Simulation summary

InGaZnO$_4$ quenched into the amorphous state at 270 K ps⁻¹, In atom (with a share of the trapped electrons; neighbours O at 2.09, 2.10 and 2.15 Å; nearest metal In at 2.68 Å; 1.49 Å from the defect) at an O vacancy (charge 0; the missing O was bonded to 3 In and 1 Ga; nearest metals In at 1.5 Å, In at 2.1 Å, In at 2.4 Å, Ga at 2.8 Å and In at 3.7 Å) | r²SCAN (remark: such values missed their lab check, which had only other elements; a learned potential made the glass) | QCC C_Q for In-115 247 MHz | quadrupole asymmetry parameter η 0.12